DFT results

MnTi(SO4)3 (#161) | r²SCAN+U shifted to the HSE06 gap | ordinary index n_o at 589 nm (E ⊥ c): 1.81 | refractive index along the c axis at 589 nm: 1.84